Simulation summary

- RbTi(CO3)2 (space group R-3m): r2SCAN+rVV10 highest magnetic moment on any atom 0.68 μB, saturation magnetization 0.00 T, FM stabilisation energy against the most favourable competing order -4 meV per magnetic atom